Calculations on the recoil ejection of W from the surface of initially bare W(110), then modified (added H: 1.2 per nm²) (kick along the outward normal to the W atom, which has 10 W-W and 1 W-H bonds to the surface and lies 1.10 Å below the highest atom, 0.85 nm² cell at 0 K) with r2SCAN molecular dynamics (remark: this method missed its lab check on differences between elements' cohesive energies; the free atom's calculated spin isn't the real one's; it probably has to squeeze past another atom) yield a threshold recoil energy of 10.7 eV and a ratio of the threshold recoil energy to the frozen-atom removal energy of 1.06.
Calculations on an O atom (bonded to 1 In, 2 Ga and 1 Zn; 2.72 Å from the defect) at an O vacancy holding one H (charge +1; as H on metal; the missing O was bonded to 3 Ga and 1 Zn; nearest metals Ga at 1.8 Å, Ga at 2.0 Å, Ga at 2.4 Å, Zn at 2.6 Å and Ga at 3.6 Å) in amorphous In-Ga-Zn-O (In:Ga:Zn = 1:4:1) with r²SCAN (remark: such values missed their lab check; a learned potential made the glass) yield a quadrupole coupling C_Q of ¹⁷O of -2.05 MHz and a field-gradient asymmetry η of 0.77.
Calculations on aqueous [La(H2PO4)2(H2O)7]⁺ (tricapped trigonal prismatic, singlet, ligand bound by 2 phosphoryl O, protonated at phosphoryl O ×4; ligand, in any protonation state: phosphate) with ωB97M-V/SMD//B3LYP-D4 with no outer waters yield an intrinsic atomic orbital charge on La of 1.66 e, a mean intrinsic atomic orbital charge per H2PO4 ligand of -0.69 e, a mean intrinsic atomic orbital charge per water ligand of 0.10 e and an intrinsic atomic orbital charge on the most positive H of 0.440 e.
Calculations on an O atom (bonded to 4 Zn; 3.52 Å from the defect) at an O vacancy (charge +2; the missing O was bonded to 1 In and 3 Zn; nearest metals Zn at 2.2 Å, Zn at 2.2 Å, In at 2.6 Å, Zn at 2.6 Å and Zn at 3.5 Å) in a-InZnO (In:Zn = 1:3) with LAK on r2SCAN geometries (remark: such values missed their lab check; a learned potential made the glass) yield a quadrupole coupling C_Q of ¹⁷O of 2.39 MHz.
With PBEsol on HSE06 geometries, we obtain for Ni on Al's site in alpha-Al2O3 (R-3c) (charge 0, spin 1/2, about C1 symmetry, nucleus: O with 1 Ni at 1.87 Å and 3 Al at 1.87 to 2.00 Å, 1.87 Å from the atom with the most spin) an isotropic ¹⁷O hyperfine coupling a of -1.05 MHz, an axial ¹⁷O hyperfine coupling b (A∥ = a + 2b) of 2.06 MHz, a quadrupole coupling eQVzz/h of ¹⁷O of -5.61 MHz and a net spin on the atom (in its Voronoi cell) of -0.021 electrons.
With RPBE//r2SCAN+rVV10, we obtain for the etch reaction AgCl(s) + pyridine(g) → AgCl(py)(g) (py = pyridine) of bulk AgCl (Fm-3m) (remark: only r2SCAN+rVV10 has a lab check's verdict) an overall reaction energy per atom removed of -0.09 eV.
Calculations on an O atom (bonded to 4 In; 3.62 Å from the defect) at an O vacancy holding one H (charge -1; as H on metal; the missing O was bonded to 3 In; nearest metals In at 1.7 Å, In at 1.9 Å, In at 2.2 Å, In at 3.3 Å and In at 3.7 Å) in a-InZnO (In:Zn = 2:1) with HSE06 on r2SCAN geometries (remark: such values missed their lab check; a learned potential made the glass; it may ionize in a larger cell; metals trap two of the electrons, and in HSE06 such forms are almost never as stable as charge +1) yield a quadrupole coupling C_Q of ¹⁷O of 2.20 MHz.
With r²SCAN, we obtain for Fe(Si) in sinoite (Si2N2O) (net spin 4 μB at charge 0 and 5 μB at charge -1) a mass-weighted displacement ΔQ between the charge states (0/-1) of 1.55 amu^½ Å and a largest displacement of an atom between the charge states (0/-1) of 0.18 Å.
With r2SCAN-D4//ωB97X-D3(BJ), we obtain for the homogeneous gas-phase protolytic reaction between WF6 and PH3 producing W(PH2)F5 and HF (remark: the same calculation in ωB97M-V missed its lab check on transition metals' reaction enthalpies) a reaction enthalpy at 298 K of 145.0 kJ/mol.
With HSE06, we obtain for the (Nb(Hf)–V(O)) defect complex in m-HfO2 (charge -1, spin 1, on the O site with 4 Hf at a mean 2.20 Å, about C1 symmetry, nucleus: Hf with 7 O at 2.04 to 2.28 Å, 3.32 Å from the atom with the most spin) (remark: hardly checked against measurements for such a metal; the isotropic part lacks core polarization) a principal ¹⁷⁷Hf hyperfine value (smallest in size) of 4.73 MHz, a principal ¹⁷⁷Hf hyperfine value (middle in size) of 5.15 MHz and a principal ¹⁷⁷Hf hyperfine value (largest in size) of 5.47 MHz.
Calculations on the (Mg(Si)–Na(i)) defect complex in alpha-quartz SiO2 (P3221) (charge 0, spin 1/2, about C1 symmetry, nucleus: O with 1 Si at 1.64 Å, 1 Mg at 1.97 Å and 1 Na at 2.46 Å, with the most spin) with DD-PBE0 on HSE06 geometries yield an isotropic ¹⁷O hyperfine coupling a of -72.5 MHz, an axial ¹⁷O hyperfine coupling b (A∥ = a + 2b) of -91.5 MHz, a quadrupole coupling eQVzz/h of ¹⁷O of -9.09 MHz and a net spin on the atom (in its Voronoi cell) of 0.570 electrons.
Calculations on the (O(C)–Si(C)) defect complex in 4H-SiC (4H polytype, charge +1, spin 1/2, on the hexagonal site of C and the quasi-cubic site of C, about Cs symmetry, nucleus: Si with 3 C at 1.87 Å, with the most spin) with r2SCAN on HSE06 geometries (remark: this charge is never the stable one; the isotropic part lacks core polarization) yield an isotropic ²⁹Si hyperfine coupling a of -445 MHz and an axial ²⁹Si hyperfine coupling b (A∥ = a + 2b) of -64.9 MHz.
Calculations on F(i) in MoSi2 (molybdenum silicide) (I4/mmm) (under 1 bar each of HF and H2, if no compound forms) with r2SCAN+rVV10 on rescaled r2SCAN geometries (remark: not checked against measurements) yield a log10 of the solubility in F atoms per host atom (100 °C) of -73.4, a log10 of the solubility in F atoms per host atom (400 °C) of -42.7 and a log10 of the solubility in F atoms per host atom (800 °C) of -28.3.
With HSE06, we obtain for the (Ga(Hf)–W(Hf)) defect complex in ordered Hf0.5Zr0.5O2 (Pc) (polar orthorhombic phase, Hf and Zr in alternate (001) planes, charge -2, spin 3/2, about C1 symmetry, nucleus: Zr with 7 O at 2.04 to 2.25 Å, 3.43 Å from the atom with the most spin) a net spin on the atom (in its Voronoi cell) of 0.008 electrons, a net s spin on the atom (in its PAW sphere) of 0.003 electrons and a net d spin on the atom (in its PAW sphere) of 0.005 electrons.
With r²SCAN, we obtain for Zn diffusion along the Σ13 (31-40)[0001] symmetric tilt grain boundary in hcp Ru (remark: this method missed its lab check) a migration barrier of the pair of substitutional Zn and a vacancy on Ru sites (along [0001]) of 1.70 eV, a migration barrier of the pair of substitutional Zn and a vacancy on Ru sites (along [5-720]) of 1.66 eV, a migration barrier of the Zn interstitial or interstitialcy (along [0001]) of 1.30 eV and a migration barrier of the Zn interstitial or interstitialcy (along [5-720]) of 1.98 eV.
Calculations on a surface Zn atom (bonded to 2 F and O, and to Cl of the adsorbate; 1.2 Å below the adsorbate-free surface's top heavy atom) beside reacted TaCl5 (split into Cl4Ta (on F, O and Zn) and Cl (on Zn)) on fluorinated wurtzite ZnO(10-10) with 11.9 F per nm² (coverage 0.75 per nm²) with PBEsol ΔSCF on r2SCAN+rVV10 geometries (remark: its lab check passed, but had no case like this; the surface is metastable, as it has a lower form; its calibration, in a metal, may not carry over; other products may be lower) yield a core-level Zn 2p3/2 binding energy (from the vacuum level of the adsorbate-free surface, calibrated to one measured line) of 1028.13 eV.
With PBEsol, we obtain for Co diffusing along the Ir(111)/TiN(111) CSL interface (Ti termination) (matched at 16:13 surface cells, rotated by 13.9°, TiN strained by 0.8% and 0.8%) (remark: the same calculation in r2SCAN missed its lab check; an idealized interface) an energy of the substitutional Co above the most stable state of Co there of 0.00 eV and an energy of the pair of substitutional Co and a vacancy on Ir sites above the most stable state of Co there of 1.49 eV.
Calculations on adsorbed WO2 on tetragonal WSi2(112) (Si termination, 12.1 O/nm² preadsorbed) (1.24 nm² cell) with rev-vdW-DF2 (remark: the surface itself rearranges; the layer rearranges into a higher form than its reference, and a lower one may exist; an adsorbed state may be short-lived; may include a further rebuilding of the surface) yield a net Bader charge on the adsorbate of -1.22 e, a work function change on adsorption of 0.10 eV and a highest harmonic wavenumber of the adsorbate of 758 cm-1.
Calculations on Pd(i) in ordered In0.25Al0.75P (P-43m) (an ordered alloy, in the growth that favours it most, with chemical potentials relative to the elements of -0.79 eV for Pd) with r2SCAN with HSE06 band edges (remark: a lower state may be missing; an unsure finite-size correction; not checked against measurements) yield a formation energy with Fermi level at valence band top (charge +3) of 1.79 eV.
With HSE06, we obtain for Pd(Li) in ferroelectric LiTaO3 (with the pure elements as reservoirs) (remark: a hybrid suits this metal reservoir poorly; not checked against measurements) a formation energy with Fermi level at valence band top (charge -1) of 8.86 eV.
With PBEsol on HSE06 geometries, we obtain for Tc incorporated on the Ga sublattice in wurtzite gallium(III) nitride (charge +1, spin 1/2, about Cs symmetry, nucleus: Ga with 4 N at 1.92 to 2.01 Å, 3.12 Å from the atom with the most spin) a quadrupole coupling eQVzz/h of ⁶⁹Ga of 22.7 MHz and a net spin on the atom (in its Voronoi cell) of 0.014 electrons.
With r2SCAN+rVV10, we obtain for initially bare Si(111), with adatoms and rest atoms (2×2), after adsorbing 15.6 Br per nm² (1.53 nm² cell) (remark: a rebuilt layer, which a real surface needn't reach; from a provisional projection) a mean ICOHP of the intact back bonds to Si before the modification (lifted surface Si bonded to 2 Br of the added atoms) of -4.28 eV and a mean ICOHP of the intact back bonds to Si after the modification (lifted surface Si bonded to 2 Br of the added atoms) of -5.02 eV.
Calculations on boron diffusion along the CSL heterointerface of Ru(0001) and Ti-terminated TiN(111) (matched at 16:13 surface cells, rotated by 13.9°, TiN strained by 0.3% and 0.3%) with PBEsol (remark: the same calculation in r2SCAN missed its lab check; an idealized interface) yield an energy of the substitutional B above the most stable state of B there of 0.64 eV and an energy of the interstitial B above the most stable state of B there of 0.00 eV.
Calculations on the transition state for diffusion of C into the Al-terminated γ-TiAl(110) surface (indices of the four-atom cell, 1.5 C atoms/nm², between its most stable site on the surface and that up to 2.15 Å deep) with rev-vdW-DF2 yield a vibrational frequency of C in the fixed host (lower of two modes across the path) of 444 cm⁻¹ and a vibrational frequency of C in the fixed host (higher of two modes across the path) of 653 cm⁻¹.